DFT results

Task: estimate the DFT (PBE) result for Al3B2As3Bi2 (R3m, #160) (4 GPa).
Answer: V/N 22 Å³/atom

Q: What does DFT (PBEsol) give for 8H-ZnS ((0001) in-plane biaxial strain of -1%)?
A: The electron band mass is 0.17 m₀.
As measured, unstrained ZnS (phase not stated) has an electron mass of 0.28 m_e (at Γ).

Task: estimate the DFT (LDA) result for InLiOTe (Pmm2, #25) ((001) in-plane biaxial strain of -0.8%).
Answer: a-axis lattice constant 3.678 angstrom, b 4.029 angstrom, cell length c 5.421 angstrom, mass density 5.485 g/cm^3, mean NN distance 2.251 angstrom and minimum first-shell coordination distance d_min of O 2.087 angstrom

Q: What does DFT (PBEsol) give for LaLuO3 (P3m1) (-1% biaxial strain in the (0001) plane)?
A: The softest optical mode frequency at q = 0 (negative if unstable) is 99.44 cm^-1, the orientationally averaged electronic relative permittivity εr,∞ is 4.775, the n∞ (orientational average) is 2.185 and the Δn (ne − no) is -0.041.